Computed values

| Crystal | Space group | Case | Functional | Remark | Result |
|---|---|---|---|---|---|
| NaLiNb2O4 | P-3m1 | - | DFT-PBE | without LO-TO splitting | ω_max(Γ) 676 cm⁻¹ |
| MgCo4O5 | I-4m2 | - | DFT-PBEsol | - | crystal density 5.176 g/cm^3; average distance from each atom to its closest neighbor 1.914 Å; a 3.209 Å; c-axis lattice parameter 21.18 Å; mean distance between the cobalt site and the 4 closest atoms 1.913 Å |
| Ru11Ir | Pmm2 | - | GFN1-xTB (tight binding) | - | mean atomic volume 14.1 A^3/atom |
| PbSn | R-3m | - | PET-OMat-S (machine-learned potential) | - | energy relative to the F222 phase -46.52 meV per atom |
| Zr3Si3N8 | R3 | at the lattice parameters of Zr3Ge3N8 | DFT-PBE | - | average electron effective mass 0.71 m_e |
| SnHfSi2O8 | Pmmm | - | RPBE | - | orientationally averaged effective hole mass (harmonic average) 2.167 m_e |
| wurtzite MgSe | - | - | GLLB-SC | - | average electron effective mass 0.24 m_e |
| BiInSe2Te | R3m | - | PBE+D3(BJ) | - | formation enthalpy -0.35 eV/atom |